First-principles data

[HISS] interstitial O in amorphous InGaZnO4 (cooled at 3 K/ps), mean over sites (remark: a learned potential made the glass; not checked against measurements; it may sooner change its charge at some sites; a lower hop is often missed): lowest single-hop barrier (charge -2, the spare oxide ion moves on) = 0.79 eV
[hybrid DFT (HSE06)] an O vacancy in amorphous In-Ga oxide (In:Ga = 1:1), mean over 6 sites with 2 In + 1 Ga around the O site (remark: a learned potential made the glass; not checked against measurements): minimum single-hop barrier for vacancy migration, q = +2 = 0.67 eV